With HSE06 at r2SCAN's lattice, we obtain for F on C's site in 4H-SiC (P63mc) (4H polytype, charge +1, Cs symmetry, atom: the defect's F, with 2 Si as neighbours) an Einstein frequency along the stiffest axis (all other atoms fixed) of 379 cm^-1.

Calculations on hafnium replacing silicon adjacent to phosphorus replacing silicon in low quartz (silica) (charge +1, C1 symmetry, atom: the defect's P, with 4 O as neighbours) with PBEsol at r2SCAN's lattice yield an Einstein frequency along the stiffest axis (all other atoms fixed) of 772 cm^-1.

Calculations on magnesium replacing silicon adjacent to an interstitial hydrogen atom in beta-silicon nitride (charge 0, Cs symmetry, atom: the defect's H, with 1 N and 1 Mg as neighbours) with r2SCAN yield an Einstein frequency along the stiffest axis (all other atoms fixed) of 3200 cm^-1, an Einstein wavenumber along the intermediate principal axis (all other atoms fixed) of 1069 cm^-1 and a single-atom vibrational frequency in the softest direction with all other atoms frozen of 1037 cm^-1.

With r2SCAN, we obtain for Zn on Si's site next to interstitial F in diamond cubic Si (Fd-3m) (charge 0, Cs symmetry, atom: the defect's F, with 1 Si and 1 Zn as neighbours) an Einstein frequency along the stiffest axis (all other atoms fixed) of 633 cm^-1, an Einstein wavenumber along the intermediate principal axis (all other atoms fixed) of 162 cm^-1 and a single-atom vibrational frequency in the softest direction with all other atoms frozen of 119 cm^-1.